First-principles data

At the HSE06 hybrid DFT level, Zn3S2Se (Cm) shows a calculated width of the largest electronic gap close to E_F of 2.868 eV and a calculated HOMO-LUMO energy gap ΔE_HL of 2.868 eV. According to EAM (force field), the (0001) surface of W2Mo5 (R-3m) (6.3 Å film) has a specific surface energy of 2.73 J m-2. According to HSE06@PBE, ordered Ag₂Se₀.₅Te₀.₅(010) surface (Pc) (4.3 Å thin film) has an electron affinity χ of 3.64 eV. At the PW91 level, IrSbS (Pmn21) (remark: doubtful) shows an ε_∞ (isotropic average) of 15.78 and a static refractive index n(0) averaged over directions of 3.973.